* MoSe2 in P6_3mc: r2SCAN+rVV10 volume 20.6 Å³ per atom
* BiHfSbO4S in P2_1/c: r2SCAN+rVV10 volume 15.1 Å³ per atom